Simulation summary

Compound; System; Method; Remark; Result
Q³ α-cristobalite SiO₂(101) surface (4.9 SiOH nm⁻²); "band of the O-H stretch of hydrogen-bonded OH bonded to Si (the lower in wavenumber of 2 such; one mode per cell) at the reacting site after the step O-H* + Hf(OiPr)4 → O-Hf(OiPr)3* + iPrOH, 1.6 nm² surface cell"; GGA-PBEsol; "not checked against measurements; another conformer than in r2SCAN+rVV10; the product may have lower forms; rough, from few k-points"; infrared intensity (per cell, summed over both in-plane directions) 1700 km/mol
clean m-HfO₂(1̄11); "C atom (bonded to 3 H and C; one of 4 alike) of intact adsorbed Si(OEt)4, at a coverage of 0.76/nm²"; HSE06 ΔSCF on r2SCAN+rVV10 geometries; its lab check passed, but had no case like this; core-level C 1s binding energy (from the vacuum level of the adsorbate-free surface, calibrated to one measured line) 290.47 eV
hydroxylated α-Al₂O₃(0001) (15.3 bridging OH/nm²); "band of the antisymmetric C-H stretch of CH3 bonded to C (mixed with the antisymmetric C-H stretch of CH2 bonded to C and Zn; 2 modes per cell) at the reacting site after the step O-SiMe3* + ZnEt2 → O-ZnEt* + SiMe3Et (earlier: SiMe3(NMe2) binds at O-H and loses NMe2 as HNMe2), 1.4 nm² surface cell"; r2SCAN+rVV10; "not checked against measurements; the product may have lower forms"; infrared intensity (per cell, field normal to the surface) 66 km/mol
the reaction IrH(PF3)4* → IrH(PF3)3* + PF3* on Ir(111) precovered with 5.0 P per nm²; 1.61 nm² cell; rev-vdW-DF2; "this method missed its lab check on clean surfaces' barriers; the surface itself rearranges; the layer rearranges into a higher form than its reference, and a lower one may exist"; reverse activation barrier from the separately adsorbed products 2.10 eV